Crystal; Space group; Method; Average distance from the Au site to its 7 nearest neighbors [Å]
LaAuAl; C2/m; DFT-r2SCAN; 2.954